Simulation summary

amorphous ternary oxide containing indium and zinc in a mole ratio of 1 to 2, Zn atom (bonded to 4 O; to 3 O without the defect; 4.00 Å from the defect) at an O vacancy (charge +2; the missing O was bonded to 2 In and 2 Zn; nearest metals In at 2.4 Å, Zn at 2.5 Å, Zn at 2.7 Å, In at 2.8 Å and Zn at 2.9 Å) by r²SCAN (remark: such values missed their lab check; a learned potential made the glass; includes a lasting rearrangement of the glass; the sign means little, as η is near 1) -> nuclear quadrupole coupling constant C_Q of ⁶⁷Zn 25.4 MHz, EFG tensor asymmetry 0.94
amorphous ternary oxide containing gallium and zinc in a mole ratio of 1 to 2, Zn atom (bonded to 3 O; to 4 O without the defect; 1.96 Å from the defect) at an O vacancy with one H 2.4 Å away (charge -1; as H on metal; the missing O was bonded to 1 Ga and 3 Zn; the metals nearest to the vacant site are Zn at 1.6 Å, Ga at 1.8 Å, Zn at 2.0 Å, Zn at 2.5 Å and Zn at 3.5 Å) by HSE06 on r2SCAN geometries (remark: such values missed their lab check; a learned potential made the glass; metals trap two of the electrons, and in HSE06 such forms are almost never as stable as charge +1) -> nuclear quadrupole coupling constant C_Q of ⁶⁷Zn 17.7 MHz
a-InGaZnO₄, Zn atom (neighbours O at 1.96, 2.00 and 2.03 Å; H at 1.57 Å; nearest metal Zn at 2.72 Å; 1.57 Å from the defect) at an O vacancy with one H 2.3 Å away (charge +1; as H on metal; the missing O was bonded to 1 In, 1 Ga and 2 Zn; the metals nearest to the vacant site are Ga at 2.0 Å, Zn at 2.2 Å, Zn at 2.4 Å, In at 3.0 Å and Ga at 3.1 Å) by r²SCAN (remark: such values missed their lab check; a learned potential made the glass) -> nuclear quadrupole coupling constant C_Q of ⁶⁷Zn -18.3 MHz, EFG tensor asymmetry 0.74
amorphous oxide with a metal composition of In:Ga:Zn = 1:3:6, Zn atom (bonded to 4 O at 1.87 to 2.32 Å), undefected host, quenched structure no. 8 by r²SCAN (remark: such values missed their lab check; a learned potential made the glass) -> nuclear quadrupole coupling constant C_Q of ⁶⁷Zn -35.3 MHz, EFG tensor asymmetry 0.76
amorphous oxide with a metal composition of In:Ga:Zn = 3:1:1, Zn atom (bonded to 3 O at 1.87 to 1.90 Å), undefected host, quenched structure no. 5 by HSE06 on r2SCAN geometries (remark: such values missed their lab check; a learned potential made the glass) -> nuclear quadrupole coupling constant C_Q of ⁶⁷Zn 54.6 MHz
amorphous ternary oxide containing gallium and zinc in a mole ratio of 1 to 5, Zn atom (bonded to 4 O; 3.53 Å from the defect) at an O vacancy holding one H (charge +1; as H on metal; the missing O was bonded to 1 Ga and 2 Zn; nearest metals Ga at 1.8 Å, Zn at 1.9 Å, Zn at 2.4 Å, Zn at 3.3 Å and Zn at 3.6 Å) by LAK on r2SCAN geometries (remark: such values missed their lab check; a learned potential made the glass) -> nuclear quadrupole coupling constant C_Q of ⁶⁷Zn -22.8 MHz
amorphous In-Ga-Zn oxide (In:Ga:Zn = 4:2:3), Zn atom (bonded to 4 O; 4.00 Å from the defect) at an O vacancy with one H 3.5 Å away (charge -1; as H on metal; the missing O was bonded to 3 In and 1 Zn; the metals nearest to the vacant site are In at 1.9 Å, In at 2.2 Å, In at 2.2 Å, In at 2.4 Å and Zn at 2.9 Å) by HSE06 on r2SCAN geometries (remark: such values missed their lab check; a learned potential made the glass; it may ionize in a larger cell; metals trap two of the electrons, and in HSE06 such forms are almost never as stable as charge +1; the sign means little, as η is near 1) -> nuclear quadrupole coupling constant C_Q of ⁶⁷Zn -18.7 MHz
amorphous oxide with a metal composition of In:Ga:Zn = 2:1:3, Zn atom (bonded to 4 O; 3.37 Å from the defect) at interstitial H (charge -1; as H on metal; nearest metals Ga at 1.6 Å, In at 2.1 Å, In at 2.9 Å, Zn at 3.4 Å and Ga at 3.7 Å) by LAK on r2SCAN geometries (remark: such values missed their lab check; a learned potential made the glass; usually not the lowest form at this charge; includes a lasting rearrangement of the glass) -> nuclear quadrupole coupling constant C_Q of ⁶⁷Zn 27.4 MHz
amorphous In-Zn oxide (In:Zn = 1:5), Zn atom (bonded to 4 O at 1.91 to 2.03 Å) (the 3rd highest in coupling of 3 such), defect-free, quenched sample 4 by HSE06 on r2SCAN geometries (remark: such values missed their lab check; a learned potential made the glass) -> nuclear quadrupole coupling constant C_Q of ⁶⁷Zn -19.9 MHz
amorphous In-Ga-Zn oxide (In:Ga:Zn = 1:3:2), Zn atom (bonded to 4 O; 3.73 Å from the defect) at an O vacancy with one H 2.2 Å away (charge -1; as H on metal; the missing O was bonded to 3 Ga; the metals nearest to the vacant site are Ga at 1.6 Å, Ga at 1.6 Å, Ga at 2.5 Å, Ga at 3.2 Å and Ga at 3.3 Å) by r²SCAN (remark: such values missed their lab check; a learned potential made the glass; metals trap two of the electrons, and in HSE06 such forms are almost never as stable as charge +1) -> nuclear quadrupole coupling constant C_Q of ⁶⁷Zn -8.1 MHz, EFG tensor asymmetry 0.72
amorphous ternary oxide containing gallium and zinc in a mole ratio of 1 to 1, Zn atom (bonded to 4 O; 1.83 Å from the defect) at an O vacancy (charge +2; the missing O was bonded to 2 Ga and 1 Zn; nearest metals Zn at 1.8 Å, Ga at 2.0 Å, Ga at 2.4 Å, Ga at 3.0 Å and Zn at 3.2 Å) by LAK on r2SCAN geometries (remark: such values missed their lab check; a learned potential made the glass) -> nuclear quadrupole coupling constant C_Q of ⁶⁷Zn 34.0 MHz
amorphous oxide with a metal composition of In:Ga:Zn = 4:1:1, Zn atom (bonded to 4 O at 1.95 to 2.14 Å), undefected host, quenched structure no. 6 by HSE06 on r2SCAN geometries (remark: such values missed their lab check; a learned potential made the glass) -> nuclear quadrupole coupling constant C_Q of ⁶⁷Zn 21.6 MHz